When RhCu2Al4 in I4/mmm, tetragonal is calculated with HSE06, the theoretical Eg is 0.00 eV. We ran r2SCAN on Ba6Se3TeS2 in C2/m, monoclinic (under biaxial strain of -1% in the (001) plane) and found that its strain-induced change in total energy is 1.854 meV atom⁻¹ and its mean in-plane stress (negative in compression) is -0.821 GPa. We ran r2SCAN on Cu3TaS2Te2 in Cmm2 (+3% uniaxial strain along [010]) and found that its length of lattice vector a is 7.934 Å, its unit-cell parameter b is 8.547 Å, its lattice constant c is 5.665 Å, its mass per unit volume is 5.973 g/cc, its mean nearest-neighbour distance is 2.397 Å and its shortest S–neighbor distance in the first coordination shell is 2.305 Å. When Sc2HfSnC in P4/mmm is calculated with OFR2, the average volume per atom is 18.0 Å3/atom.